Calculated properties

We ran LAK on 2H-YCuO<sub>2</sub> (P6<sub>3</sub>/mmc, no. 194) (+2.4% biaxial strain in the (10-10) plane) and found that its mean electron mass is 0.74 electron masses.